First-principles data

PET-OMAD-S (machine-learned potential) predicts that K3Sr3P2Sb [P-62m, hexagonal] has a ΔEf of -0.58 eV per atom.